When the gas-phase ligand exchange AlH(C₂H₅)₂ + AlH₃ → 2 AlH₂(C₂H₅) is calculated with ωB97X-D3(BJ), the Al-H distance (new bond in the product) is 1.59 Å, the Al-H Mayer bond order (new bond in the product) is 0.95, the Al-C distance (new bond in the product) is 1.95 Å, the Al-C Mayer bond order (new bond in the product) is 1.03 and the Hirshfeld charge on the Al in the product is 0.51 e.